DFT results

According to PBEsol on rescaled r2SCAN geometries (VASP), S on C's site at the stacking fault (4,1) on (0001) in SiC (space group #186) (4H crystal, Zhdanov numbers ordered toward the Si face, Q = 0, vs. the same defect on a hexagonal bulk site) (remark: not checked against measurements; the charge may not stay on the guest; a lower structure may be missing) has a site energy E$_{site}$ in cubic (ABC) stacking at a distance of 0.3 Å from the central plane of the fault in the anion-face direction of -0.890 eV, an E$_{site}$ at d = 2.2 Å from the fault center (cation-face side, cubic layer) of -0.535 eV and a site energy E$_{site}$ in cubic (ABC) stacking at a distance of 2.8 Å from the central plane of the fault in the anion-face direction of -0.899 eV. According to HSE06 on r2SCAN geometries (VASP), Bi on Si's site at the coherent twin boundary on (111) in Si (space group #227) (charge q = +1, vs. the same site in the bulk crystal) (remark: not checked against measurements) has a segregation energy in a hexagonally stacked layer 1.2 Å from the fault centre of -0.063 eV and a segregation energy in a cubic-stacked layer 2.0 Å from the fault centre of 0.003 eV. According to HSE06 on r2SCAN geometries (VASP), interstitial Cr at the extrinsic stacking fault on (111) in Ge (space group #227) (+1 charge state, referenced to its preferred site in the bulk) (remark: not checked against measurements) has a segregation energy at a site with 4 germanium neighbours, 0.5 Å from the fault centre of -0.033 eV and a segregation energy at a site with 6 germanium neighbours, 3.3 Å from the fault centre of -0.112 eV. At the r2SCAN (VASP) level, Fe on Ga's site at the intrinsic stacking fault on (111) in GaAs (space group F-43m) (charge 0, relative to its site in the bulk) (remark: not checked against measurements) shows a segregation energy in a hexagonally stacked layer 0.4 Å from the fault centre towards the cation face of -0.032 eV, a site energy at 2.9 Å from the fault center toward the anion face (hexagonal stacking) of -0.029 eV, an E$_{site}$ at d = 3.7 Å from the fault center (cation-face side, cubic layer) of -0.004 eV and an E$_{site}$ at d = 10.2 Å from the fault center (cation-face side, cubic layer) of 0.000 eV.